First-principles data

When Ru5V3 [Pbam, no. 55] is calculated with r²SCAN, the average QTAIM charge of V is 1.17 e and the average QTAIM charge of Ru is -0.70 e.
We ran r2SCAN+U on Ni3Sr4O9 [P321, no. 150] and found that its net magnetization is 0.039 T.
We ran r²SCAN on CuPdHf4 [P4/mmm, no. 123] and found that its modulus of rigidity (G) is 51.1 GPa, its modulus of elasticity in tension is 136 GPa, its Poisson ratio (ν) is 0.33, its mass per unit volume is 12.9 g/cm^3, its hydrostatic bulk modulus is 135 GPa and its A^U is 2.0.
When FeLa3O6 [Cmc2_1, no. 36] is calculated with r2SCAN+U, the incompressibility is 123 GPa.